Simulation summary

r2SCAN+rVV10 predicts that the reaction Ru(tmm)(CO)3 → Ru(tmm)(CO)2* + CO* (Ru(tmm)(CO)3 = tricarbonyl(trimethylenemethane)ruthenium) on clean (111) facet of Pt (supercell area of 1.07 nm²) (remark: its electronic state is in doubt) has a Ru-C distance at the transition state (a bond that the reaction breaks) of 2.70 Å and a lower bound on the transition state's imaginary frequency of 151 cm-1. r2SCAN+rVV10 predicts that the reaction Ru(dmbd)(CO)3 → Ru(dmbd)(CO)2* + CO* (Ru(dmbd)(CO)3 = tricarbonyl(2,3-dimethylbutadiene)ruthenium) on Ru(0001) + (2×2)-O_hcp at θ = 1/4 (supercell area of 1.01 nm²) has a Ru-C distance at the transition state (a bond that the reaction breaks) of 2.11 Å, a lower bound on the transition state's imaginary frequency of 149 cm-1 and a zero-point correction to the transition-state energy (relative to the separated reactants) of -0.02 eV. r2SCAN+rVV10 predicts that the reaction Ru(dmbd)(CO)3 → Ru(dmbd)(CO)2* + CO* (dissociative adsorption; dmbd = 2,3-dimethylbutadiene) on bare Ta(110) (1.23 nm² cell) has a Ru-C distance at the transition state (a bond that the reaction breaks) of 2.18 Å and a lower bound on the transition state's imaginary frequency of 113 cm-1. r2SCAN+rVV10 predicts that the reaction Ru(dmbd)(CO)3 → Ru(dmbd)(CO)2* + CO* (Ru(dmbd)(CO)3 = tricarbonyl(2,3-dimethylbutadiene)ruthenium) on clean (110) facet of W (supercell area of 1.13 nm²) has a Ru-C distance at the transition state (a bond that the reaction breaks) of 2.64 Å and a lower bound on the transition state's imaginary frequency of 97 cm-1. r2SCAN+rVV10 gives the reaction Ru(chd)(CO)3 → Ru(chd)(CO)2* + CO* (Ru(chd)(CO)3 = tricarbonyl(1,3-cyclohexadiene)ruthenium) on clean (111) facet of Cu (supercell area of 0.88 nm²) a Ru-C distance at the transition state (a bond that the reaction breaks) of 2.50 Å, a lower bound on the transition state's imaginary frequency of 165 cm-1 and a zero-point correction to the transition-state energy (relative to the separated reactants) of -0.07 eV.